hydroxylated monoclinic ZrO2(-111) with 4.5 bridging OH per nm², ordered monolayer of the silanetriol C6H8O3Si (O-H* + R-Si(OH)3 → O-Si(OH)2R* + H2O, R = phenyl) / rev-vdW-DF2 (remark: this kind of calculation missed its lab check; the silanes aren't cross-linked; at one density or more, includes a rearrangement of the surface; at one density or more, protons moved, so the layer isn't quite the equation's product) / molecular surface concentration (2.25 or 4.51, whichever has the lower energy per molecule): 2.25 molecules/nm²
bare rutile TiO2(110), ordered monolayer of the amine C10H6F17N (R-NH2 → RNH2*, R = 1H,1H,2H,2H-perfluorodecyl) / r2SCAN+rVV10 on rev-vdW-DF2 geometries (remark: this kind of calculation missed its lab check; sensitive to the slab's thickness) / optimal packing density among 2.09, 2.61 and 3.49 (lowest energy per molecule): 2.09 molecules/nm²
pristine TiN(100), ordered monolayer of the sulfonic acid C6H6O3S (R-SO3H → RSO3* + ½ H2, R = phenyl) / r2SCAN+rVV10 on rev-vdW-DF2 geometries (remark: this kind of calculation missed its lab check) / optimal packing density among 3.2, 3.74 and 4.48 (lowest energy per molecule): 3.20 molecules/nm²
bare Pt(111), ordered monolayer of the phosphonic acid C2H7O3P (R-PO(OH)2 → RPO3H* + ½ H2, R = ethyl) / BEEF-vdW on rev-vdW-DF2 geometries (remark: this kind of calculation missed its lab check; at one density or more, includes a rearrangement of the surface) / optimal packing density among 3.75, 4.28 and 5 (lowest energy per molecule): 3.75 molecules/nm²
bare Pd(111), ordered monolayer of the carboxylic acid C11H5F17O2 (R-COOH → RCOO* + ½ H2, R = 1H,1H,2H,2H-perfluorodecyl) / r2SCAN+rVV10 on rev-vdW-DF2 geometries (remark: this kind of calculation missed its lab check; r2SCAN+rVV10's magnetism here may be an artefact; at one density or more, without spin, though the layer may be magnetic) / optimal packing density among 2.54, 3.05 and 3.81 (lowest energy per molecule): 3.05 molecules/nm²
Cu(100) (clean surface), ordered monolayer of the carboxylic acid C12H25NO2 (R-COOH → RCOO* + ½ H2, R = 11-aminoundecyl) / optB88-vdW on rev-vdW-DF2 geometries (remark: this kind of calculation missed its lab check) / optimal packing density among 3.94, 4.51 and 5.26 (lowest energy per molecule): 5.26 molecules/nm²
pristine RuAl(110), ordered monolayer of the carboxylic acid C8H8O2 (R-COOH → RCOO* + ½ H2, R = benzyl) / BEEF-vdW on rev-vdW-DF2 geometries (remark: this kind of calculation missed its lab check; r2SCAN+rVV10's magnetism here may be an artefact; at one density or more, a ring has leant over, and binds through its carbons) / molecular surface concentration (3.19 or 3.99, whichever has the lower energy per molecule): 3.99 molecules/nm²
bare rutile SnO2(110), ordered monolayer of the sulfonic acid C8H18O3S (R-SO3H → RSO3* + H*, R = octyl, H* on a surface anion) / rev-vdW-DF2 (remark: this kind of calculation missed its lab check; sensitive to the slab's thickness; at one density or more, not every molecule is bonded to the surface) / optimal packing density among 2.33, 3.11 and 4.66 (lowest energy per molecule): 2.33 molecules/nm²
Rh(111) (clean surface), ordered monolayer of the phosphonic acid C10H6F17O3P (R-PO(OH)2 → RPO3H* + ½ H2, R = 1H,1H,2H,2H-perfluorodecyl) / BEEF-vdW on rev-vdW-DF2 geometries (remark: this kind of calculation missed its lab check) / optimal packing density among 2.3, 2.68 and 3.22 (lowest energy per molecule): 3.22 molecules/nm²
Ta(110) (clean surface), ordered monolayer of the amine C10H6F17N (R-NH2 → RNH2*, R = 1H,1H,2H,2H-perfluorodecyl) / BEEF-vdW on rev-vdW-DF2 geometries (remark: this kind of calculation missed its lab check) / optimal packing density among 2.61, 3.26 and 3.72 (lowest energy per molecule): 2.61 molecules/nm²
pristine AlN(10-10), ordered monolayer of the phosphonic acid C11H25O3P (R-PO(OH)2 → RPO3H* + H*, R = undecyl, H* on a surface anion) / optB88-vdW on rev-vdW-DF2 geometries (remark: this kind of calculation missed its lab check; at one density or more, protons moved, so the layer isn't quite the equation's product; at one density or more, the molecules pull a cation off the surface, and may etch it) / optimal packing density among 2.59, 3.24 and 4.32 (lowest energy per molecule): 3.24 molecules/nm²
bare WC(0001), ending in W, ordered monolayer of the phosphonic acid C6H7O3P (R-PO(OH)2 → RPO3H* + ½ H2, R = phenyl) / rev-vdW-DF2 (remark: this kind of calculation missed its lab check) / optimal packing density among 3.42, 3.9 and 4.55 (lowest energy per molecule): 4.55 molecules/nm²